## HfTiPt2Se6Te2 in P1
SevenNet-l3i5 (machine-learned potential) results
remark: doubtful: it includes the strain energy of another functional's geometry
energy of mixing from TiPtSe3Te and HfPtSe3Te in the Cm structure: 1.753 meV/atom